Calculated properties

formula, symmetry, method, result
tetragonal HgCd3Te4, No. 121, PBEsol, wavenumber of the lowest-lying optical phonon at the Brillouin zone centre (negative if imaginary) 28.20 cm-1; Tr(κ_L)/3 at 300 K 2.119 W/mK; lattice thermal conductivity κ_L along c at 300 K 2.164 W/mK; directionally averaged lattice thermal conductivity at 300 K without isotope scattering 2.129 W/mK
orthorhombic V3CN2, No. 46, PBEsol, wavenumber of the lowest-lying optical phonon at the Brillouin zone centre (negative if imaginary) 200.3 cm-1; e-ph coupling constant 0.279; conduction-electron mean free path at 300 K 8.110 nm
rhombohedral Pb4ZnS4Se, No. 160, PBEsol, wavenumber of the lowest-lying optical phonon at the Brillouin zone centre (negative if imaginary) 26.00 cm-1
tetragonal Zn3S2Te, No. 119, LDA, wavenumber of the lowest-lying optical phonon at the Brillouin zone centre (negative if imaginary) 58.87 cm-1